Calculated properties

[LAK on r2SCAN geometries] amorphous InGaZnO4 (cooled at 3 K/ps), O atom (bonded to 2 In and 1 Zn; 2.15 Å from the defect) at interstitial H (charge +1; as a hydroxyl; nearest metals Zn at 2.4 Å, Zn at 2.5 Å, In at 2.6 Å, In at 2.8 Å and Ga at 3.3 Å) (remark: such values missed their lab check; a learned potential made the glass): ¹⁷O quadrupolar coupling constant C_Q = 5.59 MHz
[LAK on r2SCAN geometries] amorphous In-Ga-Zn oxide (In:Ga:Zn = 1:4:1), O atom (bonded to 1 In, 1 Ga and 2 Zn at 1.84 to 2.14 Å), defect-free, quenched sample 2 (remark: such values missed their lab check; a learned potential made the glass): ¹⁷O quadrupolar coupling constant C_Q = 2.97 MHz
[LAK on r2SCAN geometries] amorphous gallium-zinc oxide (2:1 Ga:Zn), O atom (bonded to 2 Ga and 1 Zn; 2.85 Å from the defect) (the higher in coupling of 2 such) at an O vacancy holding two H (charge 0; as two H on metals; the missing O was bonded to 3 Ga; nearest metals Ga at 1.6 Å, Ga at 2.2 Å, Ga at 3.1 Å, Zn at 3.2 Å and Ga at 3.3 Å) (remark: such values missed their lab check; a learned potential made the glass): ¹⁷O quadrupolar coupling constant C_Q = 4.97 MHz
[HSE06 on r2SCAN geometries] amorphous In-Ga-Zn oxide (In:Ga:Zn = 1:3:2), O atom (bonded to 2 In, 1 Ga and 1 Zn; 3.86 Å from the defect) at an O vacancy (charge 0; the missing O was bonded to 1 In, 1 Ga and 1 Zn; nearest metals Zn at 1.7 Å, In at 2.0 Å, Ga at 2.6 Å, Zn at 3.2 Å and Ga at 3.6 Å) (remark: such values missed their lab check; a learned potential made the glass): ¹⁷O quadrupolar coupling constant C_Q = -4.03 MHz